When a cluster of 5 Mo atoms on α-cristobalite SiO2(101) terminated by 2.4 OSi(CH3)3 and 2.4 OH groups per square nanometer is calculated with r2SCAN+rVV10 (remark: this method missed its lab check; reactions weren't searched for, so a lower one may exist), the energy of the configuration with broken surface bonds relative to the lowest-energy intact one is -0.80 eV.
We ran PBEsol on Mn at the Σ3 (112)[1-10] symmetric tilt grain boundary in fcc Cu (one solute atom per 0.63 nm²) (remark: the same calculation in r2SCAN missed its lab check) and found that its lowest segregation energy, referenced to a substitutional site in bulk Cu (negative values favour segregation) is -0.09 eV.
We ran DLPNO-CCSD(T)/CBS//B3LYP-D4 plus ωB97M-V/SMD solvation on the aqueous cleavage of the Si-Cl bond of SiCl3-Cl by acid hydrolysis with H3O⁺ (3 further explicit waters, etchant at 1 mol/L, associative path) (remark: this method missed its lab check; the change with temperature is unreliable; probably too high, as the hydronium must stay beside the bond) and found that its decadic logarithm of the Eyring–Polanyi rate per bond in s⁻¹ at 80 °C with etchant at 1 mol dm⁻³ is -2.2 and its decadic logarithm of the Eyring–Polanyi rate per bond in s⁻¹ at 160 °C with etchant at 1 mol dm⁻³ is -1.3.
When a vacancy of N in wurtzite GaN (P63mc) (charge +1, atom: N with 4 Ga at 1.92 to 1.98 Å, 3.2 Å from the defect) is calculated with r2SCAN ΔSCF (remark: such values missed their lab check), the N 1s core-level binding energy shift from the defect-free crystal is 0.45 eV, the initial-state contribution to the N 1s core-level shift relative to the perfect crystal is 0.56 eV and the core-hole screening component of the nitrogen 1s XPS chemical shift vs. the defect-free crystal is -0.11 eV.
We ran B2GP-PLYP-D3(BJ)//ωB97X-D3(BJ) on the gas-phase dissociative ionization e⁻ + GeMe2 → GeMe⁺ + CH3 + 2 e⁻ (remark: not checked against measurements; a structure keeps a stray imaginary mode) and found that its thermodynamic energy threshold E_thr at 0 K is 9.64 eV.
We ran r2SCAN on He interstitial at the (111) intrinsic stacking fault in AlAs (F-43m) (charge 0) and found that its Bader charge of He at the lowest-energy site in the fault is -0.07 e, its d_min(He–X) at the minimum-energy site in the fault, X = any neighbouring atom is 2.592 Å, its QTAIM charge of He at a site remote from the fault is -0.08 e, its He nearest-neighbour distance far from the fault plane is 2.504 Å and its ΔV_rel at a site remote from the fault plane is 4.0 Å3.
When Sn–O bond cleavage in Sn(OH)3-OSn(OH)2CH3 (tin-oxo photoresist cluster model) by HF in aqueous solution (3 further explicit waters, etchant at 1 mol/L, a path on which the metal first binds the new group) is calculated with LC-ωPBE-D3(BJ)/SMD//B3LYP-D4 (remark: this method missed its lab check; includes the metal's uptake of water; the metal may hold too few waters; forms with a further bridge, which can be much lower, were left out), the G(reactant complex) − G(separated reactants) at 25 °C is -14.7 kJ mol⁻¹, the free energy of the Sn–F bond-forming transition state TS1 relative to the isolated reactants at 25 °C is -1.5 kJ mol⁻¹, the G_rel of the 1st intermediate (intact bond, new metal-bound group other than H2O, T = 25 °C, referenced to separated reactants) is -60.9 kJ mol⁻¹, the Gibbs free energy of the second transition state (H transfer) relative to the separated reactants at 25 °C is -32.5 kJ mol⁻¹, the free energy of intermediate 2, with the bond unbroken and a new non-aqua ligand on the metal centre, relative to the isolated reactants at 25 °C is -69.2 kJ mol⁻¹ and the free energy of the product complex with respect to the isolated reactants at 25 °C is -38.0 kJ mol⁻¹.
We ran scalar-relativistic r2SCAN on the Pd + Lu system (two neutral atoms in free space) (lowest electronic state found, spin-unrestricted) and found that its expectation value of the S² operator with the atoms 0.8 Å apart is 3.75, its expectation value of the S² operator with the atoms 0.9 Å apart is 3.75, its expectation value of the S² operator with the atoms 1 Å apart is 0.77, its expectation value of the S² operator with the atoms 1.1 Å apart is 0.76, its expectation value of the S² operator with the atoms 1.2 Å apart is 0.77 and its expectation value of the S² operator with the atoms 1.3 Å apart is 0.81.